Simulation summary

r²SCAN run on Mg₃Rh₂PdIn₃ [P6̄2m] finished: plasma energy = 4.80 eV, rms band velocity at the Fermi level = 6.29 ×10⁵ m/s, figure of merit ρ0λ = 14.1 ×10⁻¹⁶ Ω m², lowest plasma frequency ωp = 3.99 eV, largest intraband plasma frequency = 5.16 eV, ρλ product along the best axis = 12.8 ×10⁻¹⁶ Ω m²
r²SCAN+rVV10 run on Sc₃SbTe₂ [Immm] finished: plasma energy = 4.19 eV, rms band velocity at the Fermi level = 5.22 ×10⁵ m/s, figure of merit ρ0λ = 15.4 ×10⁻¹⁶ Ω m², lowest plasma frequency ωp = 3.71 eV, largest intraband plasma frequency = 4.63 eV, ρλ product along the best axis = 13.5 ×10⁻¹⁶ Ω m²
r²SCAN run on TaNi15Zn4 [P4/mmm] finished: plasma energy = 3.30 eV, rms band velocity at the Fermi level = 2.94 ×10⁵ m/s, figure of merit ρ0λ = 15.7 ×10⁻¹⁶ Ω m², lowest plasma frequency ωp = 2.24 eV, largest intraband plasma frequency = 3.71 eV, ρλ product along the best axis = 12.3 ×10⁻¹⁶ Ω m²
r²SCAN run on AgZn₂Al [R3̄m] finished: plasma energy = 8.20 eV, rms band velocity at the Fermi level = 12.1 ×10⁵ m/s, figure of merit ρ0λ = 9.21 ×10⁻¹⁶ Ω m², lowest plasma frequency ωp = 7.50 eV, largest intraband plasma frequency = 8.53 eV, ρλ product along the best axis = 8.42 ×10⁻¹⁶ Ω m²
r²SCAN run on Sc2CoPd [Fm-3m] finished: plasma energy = 4.27 eV, rms band velocity at the Fermi level = 5.17 ×10⁵ m/s, figure of merit ρ0λ = 14.6 ×10⁻¹⁶ Ω m²
r²SCAN run on Hf3NbO [Pm-3m] finished: plasma energy = 4.62 eV, rms band velocity at the Fermi level = 5.44 ×10⁵ m/s, figure of merit ρ0λ = 12.9 ×10⁻¹⁶ Ω m²
r²SCAN run on AuSb₂Se [C2/m] finished: plasma energy = 8.22 eV, rms band velocity at the Fermi level = 11.2 ×10⁵ m/s, figure of merit ρ0λ = 8.69 ×10⁻¹⁶ Ω m², lowest plasma frequency ωp = 8.18 eV, largest intraband plasma frequency = 8.26 eV, ρλ product along the best axis = 8.57 ×10⁻¹⁶ Ω m²
r²SCAN+rVV10 run on BaCaIrGa [R3m] finished: plasma energy = 2.26 eV, rms band velocity at the Fermi level = 3.21 ×10⁵ m/s, figure of merit ρ0λ = 34.3 ×10⁻¹⁶ Ω m², lowest plasma frequency ωp = 2.21 eV, largest intraband plasma frequency = 2.28 eV, ρλ product along the best axis = 33.4 ×10⁻¹⁶ Ω m²